r2SCAN+rVV10 predicts that Mg3TiSe5 (space group P2/c) has a magnetic moment per atom of 0.00 μB per atom.